Calculated properties

When thermal ALD of Ni on Ni(111) from Ni(iPr-dad)2, then HI, then H2 (doses: 10 Pa for 2 s then 100 Pa for 10 s then 100 Pa for 10 s, with 5 s purges, iPr-dad: 1,4-diisopropyl-1,4-diazabutadiene) is calculated with a mean-field microkinetic model on optB88-vdW//rev-vdW-DF2 (worse than guessing on published processes) (remark: this model missed its lab check; the model has no sink for the precursor's carbon, so any that stays limits growth; no sign that the precursor is stable), the highest temperature of the ALD window (scanned from 50 to 400 °C) is 300 °C.